compound & case & method & remark & Ru 3d5/2 XPS peak position on a Fermi-referenced binding-energy scale calibrated with one measured line [eV] & ruthenium 3d5/2 core-electron binding energy shift (ΔCEBE) from the same level in the substrate [eV] & Ru 3d5/2 initial-state shift vs. the substrate line [eV] & Ru 3d5/2 final-state shift vs. the substrate line [eV] \\
\hline
Ru(0001)-p(2×2)-O (θ = 1/4, hcp sites) & surface Ru atom (bonded to O and 9 Ru, and to Zn of the adsorbate; 1.1 Å below the adsorbate-free surface's top heavy atom; one of 3 alike) beside the adsorbed product of the step ZnEt2 → ZnEt* + Et*, θ = 0.99 nm⁻² & r2SCAN ΔSCF on r2SCAN+rVV10 geometries & its lab check passed, but had no case like this; the product may have lower forms & 280.02 & 0.02 & 0.08 & -0.06 \\